Compound  Case  Functional  Remark  Initial-state contribution to the In 1s binding energy shift from the average over In atoms in the defect-free film [eV]  Initial-state In 1s core-level binding energy shift relative to the same atom in the defect-free structure [eV]
InGaZnO4 quenched into the amorphous state at 3 K ps⁻¹  In atom (bonded to 6 O; 2.91 Å from the defect) at interstitial H (charge -1; as a hydroxyl; nearest metals Ga at 2.4 Å, In at 2.7 Å, Ga at 2.7 Å, In at 2.9 Å and Ga at 3.2 Å)  r2SCAN  not checked against measurements; a learned potential made the glass; it may ionize in a larger cell; metals trap two of the electrons, and in HSE06 such forms are almost never as stable as charge +1; without the cell's charged background, about 0.2 eV higher per unit of positive charge; with the core hole its sign may differ  -0.13  0.22